unmodified silver (111), ordered monolayer of the phosphonic acid C18H39O3P (R-PO(OH)2 → RPO3H* + ½ H2, R = octadecyl), packing density 4.63 molecules/nm², 1 per supercell by BEEF-vdW on rev-vdW-DF2 geometries (remark: this kind of calculation missed its lab check; such changes were mostly too negative) => change in work function on coating -0.56 eV
bare α-Al2O3(0001), ordered monolayer of the sulfonic acid C6H6O3S (R-SO3H → RSO3* + H*, R = phenyl, H* on a surface anion), 2.56 molecules per nm², 1 per cell by rev-vdW-DF2 (remark: this kind of calculation missed its lab check; such changes were mostly too negative) => change in work function on coating (the step in the vacuum level, with no band bending) 0.23 eV
bare Cu(111), ordered monolayer of the thiol C10H5F17S (R-SH → RS* + ½ H2, R = 1H,1H,2H,2H-perfluorodecyl), 3.64 molecules per nm², 2 per cell by r2SCAN+rVV10 on rev-vdW-DF2 geometries (remark: this kind of calculation missed its lab check; without the metal adatoms that real thiolates bind; such changes were mostly too negative) => change in work function on coating 0.16 eV
unmodified cobalt (0001), ordered monolayer of the amine C8H19N (R-NH2 → RNH2*, R = octyl), packing density 5.44 molecules/nm², 2 per supercell by r2SCAN+rVV10 on rev-vdW-DF2 geometries (remark: this kind of calculation missed its lab check; such changes were mostly too negative) => change in work function on coating -3.29 eV
bare monoclinic ZrO2(-111), ordered monolayer of the phosphonic acid C4H11O3P (R-PO(OH)2 → RPO3H* + H*, R = butyl, H* on a surface anion), 2.25 molecules per nm², 1 per cell by optB88-vdW on rev-vdW-DF2 geometries (remark: this kind of calculation missed its lab check; such changes were mostly too negative; protons moved, so the layer isn't quite the equation's product) => change in work function on coating (the step in the vacuum level, with no band bending) -1.03 eV
bare Ta(110), ordered monolayer of the carboxylic acid C19H38O2 (R-COOH → RCOO* + ½ H2, R = octadecyl), 5.21 molecules per nm², 2 per cell by optB88-vdW on rev-vdW-DF2 geometries (remark: this kind of calculation missed its lab check; such changes were mostly too negative; noisy by about 0.05 eV; a carboxylate has bent over, and binds through its carbon too) => change in work function on coating -1.49 eV
unmodified ruthenium (0001), ordered monolayer of the sulfonic acid C4H10O3S (R-SO3H → RSO3* + ½ H2, R = butyl), packing density 3.97 molecules/nm², 1 per supercell by rev-vdW-DF2 (remark: this kind of calculation missed its lab check; such changes were mostly too negative) => change in work function on coating -2.93 eV
unmodified tungsten (110), ordered monolayer of the carboxylic acid C3H6O2 (R-COOH → RCOO* + ½ H2, R = ethyl), packing density 4.72 molecules/nm², 1 per supercell by optB88-vdW on rev-vdW-DF2 geometries (remark: this kind of calculation missed its lab check; such changes were mostly too negative; noisy by about 0.05 eV) => change in work function on coating -2.09 eV
bare monoclinic WO3(001), ordered monolayer of the sulfonic acid C6H6O3S (R-SO3H → RSO3* + H*, R = phenyl, H* on a surface anion), 1.84 molecules per nm², 1 per cell by optB88-vdW on rev-vdW-DF2 geometries (remark: this kind of calculation missed its lab check; such changes were mostly too negative; protons moved, so the layer isn't quite the equation's product) => change in work function on coating (the step in the vacuum level, with no band bending) -1.45 eV
unmodified molybdenum (110), ordered monolayer of the phosphonic acid C2H7O3P (R-PO(OH)2 → RPO3H* + ½ H2, R = ethyl), packing density 3.58 molecules/nm², 1 per supercell by BEEF-vdW on rev-vdW-DF2 geometries (remark: this kind of calculation missed its lab check; such changes were mostly too negative) => change in work function on coating -1.98 eV
bare rutile TiO2(110), ordered monolayer of the thiol C12H26S (R-SH → RS* + H*, R = dodecyl, H* on a surface anion), packing density 5.23 molecules/nm², 2 per supercell by optB88-vdW on rev-vdW-DF2 geometries (remark: this kind of calculation missed its lab check; sensitive to the slab's thickness; such changes were mostly too negative; not every molecule is bonded to the surface; protons moved, so the layer isn't quite the equation's product) => change in work function on coating (the step in the vacuum level, with no band bending) -0.90 eV
β-Si3N4(0001) with 6.0 OH and 6.0 NH per nm², ordered monolayer of the silanetriol C6H8O3Si (O-H* + R-Si(OH)3 → O-Si(OH)2R* + H2O, R = phenyl), 4 molecules per nm², 2 per cell by BEEF-vdW on rev-vdW-DF2 geometries (remark: this kind of calculation missed its lab check; such changes were mostly too negative; the silanes aren't cross-linked) => change in work function on coating (the step in the vacuum level, with no band bending) -2.49 eV
bare Au(111), ordered monolayer of the thiol C6HF5S (R-SH → RS* + ½ H2, R = pentafluorophenyl), 3.43 molecules per nm², 2 per cell by r2SCAN+rVV10 on rev-vdW-DF2 geometries (remark: this kind of calculation missed its lab check; without the metal adatoms that real thiolates bind; such changes were mostly too negative; without the herringbone reconstruction) => change in work function on coating 0.21 eV
pristine m-HfO2(-111), ordered monolayer of the thiol C12H23F3S (R-SH → RS* + H*, R = 12,12,12-trifluorododecyl, H* on a surface anion), packing density 2.29 molecules/nm², 1 per supercell by BEEF-vdW on rev-vdW-DF2 geometries (remark: this kind of calculation missed its lab check; such changes were mostly too negative) => change in work function on coating (the step in the vacuum level, with no band bending) -0.36 eV
bare Cu2O(111), ordered monolayer of the carboxylic acid C5H10O2 (R-COOH → RCOO* + H*, R = butyl, H* on a surface anion), 3.23 molecules per nm², 1 per cell by r2SCAN+rVV10 on rev-vdW-DF2 geometries (remark: this kind of calculation missed its lab check; such changes were mostly too negative; a non-stoichiometric surface may be more stable; includes a rearrangement of the surface) => change in work function on coating (the step in the vacuum level, with no band bending) -0.77 eV
clean TiN(100), ordered monolayer of the thiol C2H6S (R-SH → RS* + ½ H2, R = ethyl), packing density 3.2 molecules/nm², 2 per supercell by r2SCAN+rVV10 on rev-vdW-DF2 geometries (remark: this kind of calculation missed its lab check; such changes were mostly too negative) => change in work function on coating 0.93 eV
α-quartz SiO2(0001) slab with a geminal hydroxyl coverage of 9.7 OH/nm², ordered monolayer of the aminosilane C6H17NSi (O-H* + R-SiMe2(NMe2) → O-SiMe2R* + HNMe2, R = ethyl), packing density 3.25 molecules/nm², 2 per supercell by r2SCAN+rVV10 on rev-vdW-DF2 geometries (remark: this kind of calculation missed its lab check; such changes were mostly too negative) => change in work function on coating (the step in the vacuum level, with no band bending) -1.25 eV
H–Si(111) (one H on each surface Si), ordered monolayer of the alkene C14H28 (Si-H* + R-CH=CH2 → Si-CH2CH2R*, R = dodecyl), packing density 5.21 molecules/nm², 2 per supercell by optB88-vdW on rev-vdW-DF2 geometries (remark: this kind of calculation missed its lab check; such changes were mostly too negative) => change in work function on coating (the step in the vacuum level, with no band bending) -0.91 eV